cleavage of the Si–Si bond in the Si cluster model SiF3-SiH(SiH3)2 by aqueous F⁻, associative pathway, 3 additional explicit waters, etchant concentration 1 mol/L by ωB97M-V/SMD//B3LYP-D4 (remark: this method missed its lab check) => electronic energy of the first intermediate (adduct) relative to the separated reactants -100.7 kJ mol⁻¹, electronic energy change from the separated reactants to the second transition state, in which a new Si–O bond is formed -83.4 kJ mol⁻¹, electronic energy of the adduct intermediate IM2 with respect to the separated reactants -97.2 kJ mol⁻¹, electronic energy of the third transition state relative to the separated reactants (Si-Si breaks) -51.5 kJ/mol, E_rel(Int3) vs. separated reactants, bond broken, new group on the centre -62.1 kJ mol⁻¹, E(TS4) − E(separated reactants), 2 H transfers -57.9 kJ mol⁻¹